Computed values

| compound | symmetry | measured | theory | result |
|---|---|---|---|---|
| intermetallic Ru2TiIn | Fm-3m, no. 225 | - | DFT-r2SCAN | density 9.83 g/cc; E_compound − E_competing phases 71 meV per atom; cohesive energy of the solid 5.35 eV atom⁻¹; density of states at the Fermi level 0.94 per eV per atom |
| Ca2Ni3O6 | C2/m | - | r2SCAN+U | density 4.80 g/cc; E_compound − E_competing phases 85 meV per atom |
| HgPdS2 | C2/m | - | DFT-r2SCAN | density 7.03 g/cc; E_compound − E_competing phases 20 meV per atom; cohesive energy of the solid 2.95 eV atom⁻¹ |
| RbHSO4·H2O | P1, no. 1 | - | DFT-HSE06 | calculated Eg^dir 7.33 eV |
| LiMn6In2Ga2Sn2 | Amm2, no. 38 | - | DFT-r2SCAN | density 6.81 g/cc; E_compound − E_competing phases 39 meV per atom; cohesive energy of the solid 3.05 eV atom⁻¹; density of states at the Fermi level 0.36 per eV per atom |
| Cs3BiCl6 | P21/c | Cs3BiCl6 (C2/c): density = 3.64 g/cm³ (298 K) | r2SCAN+rVV10 | density 3.60 g/cc; E_compound − E_competing phases 34 meV per atom; cohesive energy of the solid 3.22 eV atom⁻¹ |
| intermetallic Ta3Nb2ReRu4 | R-3m, no. 166 | - | DFT-PBE | bulk modulus B 244 GPa |
| NaLi2Cl3 (sodium lithium chloride) | P21/c, no. 14 | - | DFT-PBEsol | V/N 22.0 A^3/atom |
| LiFe2NbO6 (lithium iron niobium oxide) | R3, no. 146 | - | r2SCAN+U | density 4.89 g/cc; E_compound − E_competing phases 39 meV per atom |
| CaCrCl4 | I4/mcm | - | r2SCAN+rVV10 | ΔEf -2.10 eV atom⁻¹ |
| BaCuTe2 (barium copper telluride) | P4/nmm, no. 129 | - | DFT-PBE | net spin moment 0.00 μ_B/atom |
| BiHgF5 (bismuth mercury fluoride) | P3m1, no. 156 | - | DFT-r2SCAN | V/N 14.5 A^3/atom |
| CsAuI2Cl | C2/m, no. 12 | - | DFT-PBE | density 4.96 g/cc; E_compound − E_competing phases -5 meV per atom; cohesive energy of the solid 2.42 eV atom⁻¹ |
| Cs2Si2S5 | C2/c, no. 15 | - | HSEsol | V/N 31.3 A^3/atom |
| Li2Mn2OSe2 | I4/mmm, no. 139 | - | DFT-r2SCAN | highest magnetic moment on any atom 3.93 μB; net magnetization 0.00 T; energy of the lowest non-ferromagnetic order relative to the ferromagnetic state -149 meV per magnetic atom |
| Gd3CSe2F | P63/mmc, no. 194 | - | DFT-PBE | highest magnetic moment on any atom 6.89 μB; net magnetization 0.57 T; energy of the lowest non-ferromagnetic order relative to the ferromagnetic state -3 meV per magnetic atom |